Calculated properties

According to r²SCAN, nitrogen substituting for oxygen together with added fluorine near the amorphous Al2O3/amorphous InGaZnO4 interface (2.5 angstroms inside the InGaZnO4 (amorphous) from interface 1) (remark: one site in one model; includes a wider rearrangement of the stack; its depth differs with its charge; not checked against measurements) has a passivation reaction energy referenced to F2 molecules, with the Fermi level at mid-gap of amorphous InGaZnO4 (negative = exothermic) of -2.71 eV and a reaction energy of passivation by HF with release of 1/2 H2, Fermi level at midgap of amorphous InGaZnO4 (negative = exothermic) of 0.10 eV.